When As on O's site in monoclinic HfO2 in P21/c (charge 0, spin 1/2, on the O site with 3 Hf at a mean 2.08 Å, about C1 symmetry, nucleus: Hf with 6 O at 2.02 to 2.24 Å and 1 As at 2.79 Å, 2.79 Å from the atom with the most spin) is calculated with hybrid DFT (HSE06) (remark: this charge is never the stable one; the isotropic part lacks core polarization), the isotropic component of the ¹⁷⁷Hf hyperfine tensor is 25.4 MHz and the ¹⁷⁷Hf anisotropic hyperfine parameter b (A∥ = a + 2b) is 2.86 MHz.